Relaxed structures from a DFT study of the aqueous equilibrium [Zr(OH)2(H2O)6]²⁺ + C2H6O2 ⇌ [Zr(C2H5O2)(OH)(H2O)5]²⁺ + 2 H2O; ligand, in any protonation state: ethylene glycol

They can include metastable forms and fragments. Learned potentials proposed many of the starting structures.

A dissolved species (2 C, 16 H, 8 O and 1 Zr atoms, charge +2, singlet), relaxed in B3LYP-D4 in a continuum of water:
27
pbc="F F F"
Zr 0.494 0.803 -0.524
O -0.58 -2.347 1.139
C -1.471 -2.573 0.028
C -2.039 -1.248 -0.443
O -1.025 -0.349 -0.85
H -0.916 -3.068 -0.787
H -2.301 -3.225 0.341
H -2.715 -1.445 -1.292
H -2.628 -0.785 0.367
O 1.557 -1.174 0.015
O -0.306 2.308 -2.131
O -0.506 2.637 0.455
O -0.151 0.317 1.804
O 2.267 1.707 0.647
O 1.761 0.671 -2.053
H -0.486 -3.161 1.658
H 2.374 -1.108 0.535
H 0.938 -1.77 0.513
H -0.116 2.042 -3.047
H -1.244 2.561 -2.105
H -0.56 2.65 1.426
H -0.276 3.538 0.171
H 0.554 0.435 2.461
H -0.394 -0.635 1.841
H 2.215 1.88 1.602
H 3.165 1.381 0.47
H 2.391 -0.041 -2.243

A dissolved species (2 C, 14 H, 7 O and 1 Zr atoms, charge +2, singlet), relaxed in B3LYP-D4 in a continuum of water:
24
pbc="F F F"
Zr -0.302 -1.005 0.544
O 1.208 1.823 -0.984
C 1.25 2.501 0.29
C 0.023 2.137 1.103
O -0.073 0.747 1.327
H 2.168 2.206 0.825
H 1.263 3.59 0.132
H 0.083 2.664 2.07
H -0.886 2.484 0.581
O -0.469 -2.709 -0.944
O -1.045 0.134 -1.303
O 0.142 -2.271 1.946
O -2.49 -1.195 0.905
O 1.681 -0.724 -0.404
H -0.035 -3.56 -0.769
H -1.262 -0.31 -2.14
H 1.975 -1.335 -1.099
H 0.174 -3.193 2.231
H -2.889 -2.046 1.156
H 1.762 2.298 -1.623
H -0.416 0.86 -1.512
H -0.451 -2.573 -1.906
H -3.133 -0.728 0.344
H 1.723 0.206 -0.769

A dissolved species (2 C, 16 H, 8 O and 1 Zr atoms, charge +2, singlet), relaxed in B3LYP-D4 in a continuum of water:
27
pbc="F F F"
Zr 0.788 -0.449 1.042
O 0.102 1.196 -0.435
C 0.015 1.215 -1.879
C -1.322 0.721 -2.383
O -1.523 -0.646 -1.986
H 0.176 2.246 -2.226
H 0.836 0.582 -2.238
H -2.14 1.344 -1.982
H -1.325 0.798 -3.481
O 0.731 -1.827 2.416
O 0.601 -1.811 -0.792
O -1.503 -1.001 0.705
O 1.917 1.208 2.192
O 2.692 -0.597 0.502
O -0.666 0.866 2.416
H -0.61 1.836 2.398
H 1.683 1.466 3.099
H 0.072 -2.223 3.006
H -0.137 -1.578 -1.41
H -1.732 -1.919 0.924
H 3.152 -1.195 -0.104
H -2.242 -1.04 -2.504
H -1.588 0.644 2.201
H 1.389 -1.947 -1.343
H -0.491 1.866 -0.053
H -1.756 -0.87 -0.243
H 2.884 1.117 2.162

A dissolved species (2 C, 18 H, 9 O and 1 Zr atoms, charge +2, singlet), relaxed in B3LYP-D4 in a continuum of water:
30
pbc="F F F"
Zr 0.58 -0.65 -0.365
O -1.776 1.752 1.225
C -0.928 2.839 0.801
C -0.249 2.466 -0.504
O 0.535 1.308 -0.375
H -1.534 3.746 0.65
H -0.176 3.037 1.584
H -1.014 2.321 -1.289
H 0.385 3.317 -0.809
O -0.194 -0.373 1.793
O -0.015 -0.272 -2.601
O -0.493 -2.612 -1.025
O -1.765 -0.304 -0.56
O 2.183 -1.144 -1.476
O 2.419 -0.183 1.063
O 1.244 -2.569 0.892
H -2.441 2.073 1.854
H -0.827 0.389 1.821
H -0.625 -1.122 2.235
H -0.974 -0.206 -2.741
H 0.312 -0.927 -3.239
H -1.079 -2.576 -1.8
H 0.082 -3.383 -1.158
H -2.042 0.444 0.021
H -2.338 -1.051 -0.324
H 2.969 -1.537 -1.071
H 3.119 0.334 0.632
H 2.159 0.324 1.85
H 0.562 -3.08 1.358
H 1.922 -2.359 1.555

A dissolved species with 12 outer waters (2 C, 40 H, 20 O and 1 Zr atoms, charge +2, singlet), relaxed in B3LYP-D4 in a continuum of water:
63
pbc="F F F"
Zr -0.912 -0.588 -0.652
O -1.405 -3.592 1.534
C -2.372 -4.02 0.565
C -3.156 -2.833 0.035
O -2.33 -1.9 -0.631
H -1.859 -4.534 -0.267
H -3.079 -4.726 1.029
H -3.918 -3.21 -0.667
H -3.676 -2.327 0.868
O 0.412 -2.361 0.02
O -1.584 0.977 -2.122
O -2.299 0.941 0.413
O -1.108 -0.875 1.897
O 0.761 0.718 0.135
O 0.141 -1.018 -2.354
H -1.167 -4.349 2.127
H 1.339 -2.172 0.324
H -0.059 -2.915 0.697
H -1.006 1.103 -2.927
H -1.825 1.885 -1.794
H -2.206 0.867 1.377
H -2.273 1.901 0.157
H -0.223 -0.713 2.295
H -1.291 -1.833 2.016
H 1.043 0.545 1.081
H 1.577 0.564 -0.425
H 0.339 -1.953 -2.572
O -2.005 3.263 -0.812
H -1.063 3.553 -0.746
H -2.569 4.053 -0.997
O -0.828 -5.695 3.137
H 0.07 -6.044 3.024
H -0.891 -5.482 4.082
O 0.191 1.027 -4.121
H 0.901 1.608 -3.768
H 0.345 0.161 -3.671
O 2.65 1.278 4.527
H 2.037 1.917 4.924
H 3.406 1.814 4.237
O 1.483 -0.162 2.51
H 1.92 0.363 3.224
H 2.164 -0.743 2.112
O 2.161 2.529 -2.81
H 1.689 2.982 -2.066
H 2.747 3.191 -3.205
O 1.961 5.199 1.031
H 1.523 5.279 1.893
H 2.872 4.94 1.245
O 2.94 -1.652 0.645
H 3.643 -2.319 0.642
H 3.118 -1.066 -0.119
O 0.593 -3.832 -2.357
H 1.501 -4.124 -2.527
H 0.598 -3.514 -1.429
O 2.638 0.064 -1.631
H 1.878 -0.405 -2.047
H 2.679 0.928 -2.103
O -3.665 5.375 -1.336
H -3.398 5.908 -2.102
H -3.733 6.013 -0.608
O 0.706 3.429 -0.664
H 0.714 2.544 -0.241
H 1.16 4.036 -0.032

A dissolved species with 12 outer waters (2 C, 40 H, 20 O and 1 Zr atoms, charge +2, singlet), relaxed in B3LYP-D4 in a continuum of water:
63
pbc="F F F"
Zr -0.719 0.598 -0.251
O -1.619 -2.673 1.27
C -2.38 -3.022 0.105
C -2.93 -1.758 -0.53
O -1.906 -0.859 -0.899
H -1.734 -3.56 -0.609
H -3.22 -3.679 0.385
H -3.508 -2.045 -1.426
H -3.624 -1.263 0.172
O 0.483 -1.222 0.505
O -1.396 1.631 -2.161
O -1.947 2.335 0.301
O -1.725 0.017 1.749
O 0.642 1.683 1.207
O 0.96 0.798 -1.398
H -1.486 -3.467 1.848
H 1.091 -1.086 1.283
H -0.179 -1.903 0.808
H -1.191 1.142 -3.024
H -2.339 1.857 -2.192
H -2.139 2.507 1.265
H -1.626 3.209 -0.086
H -1.221 0.268 2.562
H -1.834 -0.962 1.802
H 0.441 1.579 2.166
H 1.616 1.512 1.117
H 1.792 0.42 -1.07
O 3.8 -0.346 -1.152
H 3.999 0.112 -1.983
H 3.227 -1.112 -1.4
O -0.806 0.33 -4.369
H 0.133 0.613 -4.458
H -0.731 -0.587 -4.002
O 0.044 0.716 3.672
H 0.799 0.09 3.589
H 0.02 1.027 4.589
O 1.449 3.536 -1.514
H 2.137 3.724 -0.858
H 1.311 2.558 -1.463
O 2.067 -0.83 2.662
H 2.608 -1.568 2.98
H 2.69 -0.183 2.251
O -2.488 2.911 2.857
H -1.764 3.427 3.246
H -2.521 2.1 3.389
O 1.906 -2.291 -1.624
H 2.164 -3.208 -1.442
H 1.4 -1.998 -0.828
O 3.269 1.053 1.12
H 3.543 0.597 0.285
H 3.96 1.701 1.325
O -1.299 -4.852 2.828
H -0.417 -5.251 2.759
H -1.406 -4.657 3.773
O -0.974 4.545 -0.755
H -0.066 4.242 -1.017
H -0.833 5.243 -0.099
O 1.842 1.047 -3.996
H 1.555 0.949 -3.055
H 2.405 0.277 -4.167
O -0.587 -2.08 -3.049
H -1.06 -1.687 -2.28
H 0.325 -2.206 -2.711

A dissolved species with 12 outer waters (2 C, 42 H, 21 O and 1 Zr atoms, charge +2, singlet), relaxed in B3LYP-D4 in a continuum of water:
66
pbc="F F F"
Zr 0.212 0.738 -0.419
O -2.026 3.298 1.136
C -1.312 4.326 0.435
C -0.751 3.766 -0.863
O 0.133 2.7 -0.633
H -1.991 5.163 0.202
H -0.493 4.703 1.071
H -1.585 3.444 -1.514
H -0.223 4.586 -1.382
O -0.253 1.361 1.793
O -0.734 0.942 -2.559
O -0.882 -1.311 -0.832
O -2.107 0.961 -0.213
O 1.636 -0.062 -1.706
O 2.255 1.438 0.42
O 0.977 -0.897 1.017
H -2.623 3.696 1.819
H -0.916 2.096 1.759
H -0.623 0.65 2.398
H -1.594 0.481 -2.664
H -0.17 0.593 -3.291
H -1.594 -1.271 -1.516
H -0.251 -2.007 -1.128
H -2.319 1.807 0.25
H -2.527 0.244 0.317
H 2.567 -0.082 -1.412
H 3.011 0.81 0.331
H 2.294 1.831 1.327
H 0.693 -1.843 1.056
H 1.348 -0.672 1.881
O 1.108 -0.158 -4.292
H 0.88 -1.073 -4.518
H 1.478 -0.208 -3.368
O -1.258 -0.534 3.366
H -1.881 -0.919 2.71
H -0.593 -1.243 3.527
O -3.643 4.436 2.982
H -4.58 4.215 2.857
H -3.444 4.15 3.887
O -2.786 -1.32 1.201
H -3.583 -1.866 1.124
H -2.13 -1.705 0.584
O 0.473 -3.567 1.006
H 0.792 -3.555 0.079
H -0.466 -3.805 0.944
O 0.572 -2.627 3.771
H 0.707 -3.027 2.89
H 1.458 -2.352 4.055
O 4.126 -0.351 -0.325
H 4.067 -1.336 -0.231
H 5.025 -0.152 -0.624
O 1.181 -3.802 -4.136
H 1.809 -3.381 -4.745
H 0.316 -3.683 -4.558
O 3.745 -3.044 -0.215
H 2.891 -3.071 -0.706
H 3.532 -3.373 0.672
O 1.325 -2.774 -1.587
H 1.516 -1.807 -1.712
H 1.275 -3.157 -2.496
O -2.829 -0.869 -2.684
H -3.726 -0.728 -2.341
H -2.935 -1.41 -3.482
O 1.979 2.508 2.911
H 2.358 1.978 3.63
H 1.089 2.12 2.746

A dissolved species with 12 outer waters (2 C, 42 H, 21 O and 1 Zr atoms, charge +2, singlet), relaxed in B3LYP-D4 in a continuum of water:
66
pbc="F F F"
Zr 0.331 0.364 -0.925
O -2.392 2.489 0.536
C -1.795 3.665 -0.027
C -0.944 3.286 -1.229
O 0.078 2.374 -0.883
H -2.58 4.367 -0.353
H -1.177 4.163 0.739
H -1.589 2.865 -2.019
H -0.496 4.212 -1.63
O -0.457 0.685 1.212
O -0.339 0.836 -3.151
O -0.363 -1.604 -1.779
O -1.99 0.382 -1.064
O 1.981 0.119 -2.124
O 2.174 0.98 0.346
O 1.079 -1.43 0.368
H -3.155 2.736 1.117
H -1.186 1.347 1.214
H -0.652 -0.002 1.894
H -1.294 0.684 -3.242
H 0.099 0.264 -3.82
H -1.198 -1.723 -2.299
H 0.306 -2.221 -2.189
H -2.352 1.13 -0.527
H -2.452 -0.433 -0.736
H 2.815 -0.14 -1.706
H 2.745 1.619 -0.107
H 2.019 1.355 1.253
H 0.356 -2.084 0.538
H 1.463 -1.22 1.26
O 3.867 -2.707 3.807
H 3.538 -3.278 4.519
H 4.149 -3.324 3.112
O -0.695 -1.212 3.162
H -1.105 -1.032 4.021
H 0.284 -1.177 3.295
O -1.076 -2.952 1.135
H -1.014 -3.899 1.334
H -1.049 -2.484 2.004
O 1.918 2.252 2.725
H 1.794 3.042 2.141
H 1.048 2.101 3.125
O -2.743 -2.097 -2.967
H -3.123 -2.188 -2.065
H -2.774 -2.987 -3.35
O 1.395 -3.198 -3.015
H 2.14 -3.11 -2.374
H 1.571 -2.531 -3.712
O 1.467 -0.818 -4.513
H 2.026 -0.477 -5.227
H 1.845 -0.454 -3.66
O 1.587 4.067 0.7
H 1.128 3.416 0.112
H 2.448 4.22 0.284
O 1.981 -0.97 2.888
H 2.674 -1.587 3.235
H 2.307 -0.07 3.044
O -3.185 -1.909 -0.251
H -3.974 -1.866 0.309
H -2.488 -2.365 0.284
O 3.182 -2.734 -0.957
H 3.445 -3.513 -0.444
H 2.472 -2.303 -0.429
O -4.483 3.233 2.087
H -5.284 2.707 1.933
H -4.311 3.143 3.038
